Simulation summary

Within r2SCAN+rVV10, triclinic C3H10CuO8 in P-1 is found to have an energy separation between the spin-up and spin-down valence band maxima of 0.28 eV and a CBM offset between the two spin channels of 2.96 eV. Within r2SCAN+U, trigonal Fr2NpF6 in P-3m1 is found to have an energy separation between the spin-up and spin-down valence band maxima of 2.65 eV and a CBM offset between the two spin channels of 0.23 eV. Within r2SCAN+U, monoclinic vanadium(III) sulfate (V2(SO4)3) in C2/c is found to have an energy separation between the spin-up and spin-down valence band maxima of 1.18 eV and a CBM offset between the two spin channels of 1.31 eV. C16H32N6NiO14 in P-1 was studied in r2SCAN+rVV10, where its energy separation between the spin-up and spin-down valence band maxima equals 0.11 eV and its CBM offset between the two spin channels equals 0.01 eV.